1. orthorhombic Rb2VF5 (#63): PBE+U ΔEf -3.1 eV per atom
2. rhombohedral Zr2W2C3 (#160), biaxially strained by +1% in the (0001) plane: WC near-Fermi-level density of states (DOS, window half-width ≈ 0.2 eV) 0.469 states/eV per atom
3. tetragonal Ni4CuSn5 (#83): PBEsol ΔEf 0.0 eV per atom
4. orthorhombic W2Ta3 (#69): r2SCAN a 3.225 Å, b lattice parameter 4.632 Å, unit-cell parameter c 22.85 Å, crystal density 17.72 g cm⁻³, mean NN distance 2.751 Å, shortest W–neighbor distance in the first coordination shell 2.691 Å
5. ScAlO3 (R3c), at 2.5 GPa: optB88-vdW calculated lowest direct bandgap 4.888 eV
6. tetragonal Bi2VAsO8 (#82): r2SCAN0 calculated lowest direct bandgap 4.600 eV
7. hexagonal ReSeTe (#187): PBE near-Fermi-level density of states (DOS, window half-width ≈ 0.2 eV) 0.831 states/eV per atom, DOS spin polarization near EF 15.96 %, maximum atom-resolved spin moment 0.601 μ_B
8. monoclinic InGaAlP3 (#8): SevenNet-0 (machine-learned potential) ΔEf -0.4 eV per atom
9. 2H-AlP, biaxially strained by -1% in the (0001) plane: GFN1-xTB (tight binding) lowest q = 0 optical phonon frequency ν_opt (minus sign if imaginary) 92.30 1/cm
10. α-MgSO4, biaxially strained by -1.5% in the (001) plane: PBEsol electron effective mass 0.50 m₀
11. rhombohedral GaP (#166), biaxially strained by -1.6% in the (10-10) plane: PBE lowest q = 0 optical phonon frequency ν_opt (minus sign if imaginary) 67.57 1/cm
12. ZnO, +2% [11-20] uniaxial strain: PBE lowest q = 0 optical phonon frequency ν_opt (minus sign if imaginary) 90.20 1/cm
13. trigonal Ga3Al2InN3P3 (#157): PET-MAD-S 1.6 (machine-learned potential) (remark: without LO-TO splitting) highest phonon wavenumber at q = 0 (without LO–TO splitting) 579 1/cm
14. InBN2 (Cm): rVV10 ΔEf 0.0 eV per atom
15. KSbF6 (P42/mcm): HSE06@PBE calculated bandgap 7.5 eV
16. rhombohedral ordered LiTa0.5Nb0.5O3 (#146), biaxially strained by -0.75% in the (0001) plane: HSE06@PBE calculated bandgap 5.5 eV
17. B2 LiMg (#221), at 3 GPa: MEAM (force field) volume per atom 18 Å^3/atom
18. rhombohedral Y2Ni2SiTe (#160): PET-OMat-S (machine-learned potential) ΔEf -0.8 eV per atom
19. Cd2Mg2S3Te (Pmmm), at 2 GPa: r2SCAN near-Fermi-level density of states (DOS, window half-width ≈ 0.2 eV) 0.055 states/eV per atom
20. triclinic Ga4Sb3Bi (#1), Cm configuration, 42% heteroatomic pairs: PBEsol crystal density 6.049 g cm⁻³, mean NN distance 2.657 Å
21. rhombohedral In5AlN6 (#146): PBEsol calculated bandgap 0.3 eV
22. PtTe2, sheet: r2SCAN ionisation energy 4.9 eV
23. trigonal W2Mo (#164), biaxially strained by -0.75% in the (0001) plane: PBEsol lowest q = 0 optical phonon frequency ν_opt (minus sign if imaginary) 163.5 1/cm
24. trigonal MoSnS4 (#164): rev-vdW-DF2 near-Fermi-level density of states (DOS, window half-width ≈ 0.2 eV) 0.236 states/eV per atom